Simulation summary

Si-decorated bcc W Σ3(110) twist GB, substituting for W 1.3 Å from the boundary plane, one solute atom per 0.85 nm² by r2SCAN (remark: this method missed its lab check) → segregation energy from a substitutional site in bulk W (negative if bound) -0.33 eV